DFT results

| crystal | case | theory | remark | result |
|---|---|---|---|---|
| a-InGaZnO₄ (cooling rate 270 K/ps) | O atom (of a hydroxyl; neighbours Ga at 2.00 Å (which has 4 O), Zn at 2.04 Å (4 O), Zn at 2.10 Å (4 O); H at 0.983 Å; 0.98 Å from the defect) at interstitial H (charge +1; as a hydroxyl; nearest metals Ga at 2.4 Å, Zn at 2.4 Å, Zn at 2.6 Å, Zn at 2.9 Å and Zn at 3.2 Å), 1 eV line broadening, absolute energy scale set by the measured peak of ZnO | r²SCAN with a full core hole | such values missed their lab check; a learned potential made the glass | onset of the O K-edge absorption (where the cross-section reaches 0.25 Mb) 534.27 eV; centroid of the O K-edge absorption (over 528 to 548 eV) 539.45 eV; peak energy of the O K-edge absorption (the only peak) 536.9 eV |
| uncovered (111) face of iridium | surface Ir atom (bonded to H and 9 Ir, and to Si of the adsorbate; 0.2 Å above the adsorbate-free surface's top heavy atom) beside reacted SiHMe3 (split into C3H9Si (on Ir) and H (on Ir)), areal coverage of 0.98 per square nanometer | RPBE ΔSCF on r²SCAN+rVV10 geometries | its lab check passed, but had no case like this; other products may be lower | core-level Ir 4f7/2 binding energy (from the Fermi level, calibrated to one measured line) 60.42 eV; core-level Ir 4f7/2 binding-energy shift (relative to the substrate's own line) -0.39 eV |
| Mo(C6H6)2 adsorbed on Co(0001), with a full layer of H in fcc hollows | coverage 1.19 per nm², intact | rev-vdW-DF2 | not checked against measurements | adsorption energy (negative if bound) -0.91 eV |
| gas-phase DEA reaction GeH(SiH₃) + e⁻ → Ge(SiH₃) + H⁻ | - | PBE0-D3(BJ)//ωB97X-D3(BJ) | not checked against measurements | thermochemical threshold energy at 0 K 2.20 eV |
| amorphous In-Ga-Zn-O (In:Ga:Zn = 1:2:1) | O atom (neighbours Ga at 1.80 Å (which has 4 O), Ga at 1.87 Å (4 O), Ga at 1.91 Å (5 O)), quenched structure 1, no defects | LAK ΔSCF on r²SCAN geometries | not checked against measurements; a learned potential made the glass | core-level O 1s binding-energy shift (relative to its element's mean in the defect-free film) 0.93 eV |
| amorphous In-Ga-Zn-O (In:Ga:Zn = 3:1:1) | In atom (neighbours O at 2.05, 2.14, 2.19 and 2.30 Å; nearest metal Zn at 3.01 Å; 2.12 Å from the defect) with the most spin in its sphere at an O vacancy (charge +1; the missing O was bonded to 4 In; nearest metals In at 2.1 Å, In at 2.2 Å, In at 2.5 Å, In at 2.6 Å and In at 3.6 Å) | LAK on r²SCAN geometries | not checked against measurements; a learned potential made the glass; the structure isn't a minimum in HSE06; the isotropic part lacks core polarization; this form is never the stable one in HSE06 | isotropic ¹¹⁵In hyperfine coupling 2077 MHz; principal ¹¹⁵In hyperfine value (smallest in size) 1998 MHz; principal ¹¹⁵In hyperfine value (middle in size) 2000 MHz; principal ¹¹⁵In hyperfine value (largest in size) 2232 MHz |
| isolated Nb⁰–Hg⁰ atom pair | lowest state found, referenced to the free atoms | scalar-relativistic LDA | not checked against measurements | interaction energy (0.8 Å apart) 710.3 eV; interaction energy (0.9 Å apart) 430.0 eV; interaction energy (1 Å apart) 266.9 eV; interaction energy (1.1 Å apart) 169.6 eV; interaction energy (1.2 Å apart) 109.7 eV; interaction energy (1.3 Å apart) 71.93 eV |
| clean (0001) facet of Ru | reaction HfI4 → HfI3* + I* at a full inhibitor layer of acetic acid (bound by AcOH → C2H3O2* + ½ H2; 7.6 per nm²), less one molecule per cell,, 1.57 nm² slab cell, gas phase at 10 Pa | transition-state theory on r²SCAN+rVV10 | not checked against measurements; from a constrained structure, not a true saddle; the top may be a constrained point on the way into the layer; with estimated vibrations | log10 of the net rate per site in s⁻¹, ignoring competing reactions (150 °C) -1.8; log10 of the net rate per site in s⁻¹, ignoring competing reactions (250 °C) -1.6; log10 of the net rate per site in s⁻¹, ignoring competing reactions (350 °C) -1.4 |
| a-Si₃N₄ with 4.3 NH₂/nm² and 4.3 NH/nm² | reaction N-H* + Ru(dmbd)(CO)3 → N-Ru(CO)3(dmbd·H)* (Ru(dmbd)(CO)3 = tricarbonyl(2,3-dimethylbutadiene)ruthenium), in-plane cell area 1.16 nm² | HSE06-D3(BJ)//r²SCAN+rVV10 | not checked against measurements; its edge-sharing tetrahedra may be unusually reactive; one patch of a glass that a learned potential made; the slab has a lower form | reaction energy (from the separated reactants to the adsorbed products) 0.54 eV |
| OH-terminated α-cristobalite SiO₂(101) bearing 4.9 single Si–OH groups per square nanometer | O atom (in C6H20HfN3O3Zr; bonded to H and Hf; accepting an H bond from O) of the adsorbed product of the step Hf-O-H* + Zr(NMe2)4 → Hf-O-Zr(NMe2)3* + HNMe2 (earlier: HfCl4 binds at O-H and loses Cl as HCl, then H2O replaces the grafted group's Cl with OH, releasing HCl (three times)), areal coverage of 0.61 per square nanometer | r²SCAN+rVV10 | the product may have lower forms | bond length O-H 0.96 Å; bond length O-Hf 1.98 Å; hydrogen-bond length from H to its acceptor (accepted from O) 1.79 Å; height above the adsorbate-free surface's top heavy atom 1.6 Å |
| (110) facet of CsCl-type RuSi, Ru/Si-terminated, with adsorbed CO | slab cell with a surface area of 0.97 nm² | rev-vdW-DF2 | not checked against measurements; a forced packing, past saturation | mean adsorption energy per adsorbate (negative if bound) (13.4 per nm²) -0.83 eV; mean adsorption energy per adsorbate (negative if bound) (14.4 per nm²) -0.67 eV |
| Ti_Si defect in the topmost plane of the Si-terminated (101̄2) surface of TaSi₂ | - | rev-vdW-DF2 | - | height of Ti above the clean surface's top atoms 0.31 Å; displacement of Ti from the lattice site 0.69 Å; distance from Ti to the nearest Si 2.51 Å; distance from Ti to the nearest Ta 2.67 Å; Bader charge of Ti 0.78 e; largest displacement of a host atom 0.21 Å |
| a 4-layer stack of MoS2 in AbA CaC AbA BcB stacking | sites lettered from the bottom, anions in capitals | LDA | not checked against measurements | spacing between the facing atomic planes of layers 1 and 2 (from the bottom) 2.893 Å; spacing between the facing atomic planes of layers 2 and 3 (from the bottom) 2.898 Å; spacing between the facing atomic planes of layers 3 and 4 (from the bottom) 2.891 Å |
| adsorbed Al(C₂H₅)₃ on Al-terminated θ-CuAl₂(001) | - | rev-vdW-DF2 | - | zero-point energy change on adsorption -0.01 eV; net Bader charge on the adsorbate -0.32 e; work function change on adsorption (one adsorbate per 1.46 nm²) -0.11 eV; highest harmonic wavenumber of the adsorbate 3014 cm-1 |
| a free-standing (110) film of 8 cation layers cut from polar orthorhombic (Pca21) HfO2 | polar axis c, with 3 HF taken up on each face per 36 Å² cell | r²SCAN+rVV10 | not checked against measurements | mean bond length of F bound to 1 cation (at the surface) 1.97 Å; mean Bader charge of F bound to 1 cation (at the surface) -0.73 e; mean bond length of F bound to 2 cations (at the surface) 2.15 Å; mean Bader charge of F bound to 2 cations (at the surface) -0.77 e; mean bond length of O bound to 3 cations (at the surface) 2.08 Å; mean Bader charge of O bound to 3 cations (at the surface) -1.31 e |
| the gas-phase ion-pair formation e⁻ + Ta(NtBu)(OH)3 → Ta(OH)3⁺ + NtBu⁻ + e⁻ | - | B2GP-PLYP-D3(BJ)//ωB97X-D3(BJ) | not checked against measurements | thermochemical threshold energy at 0 K 12.14 eV |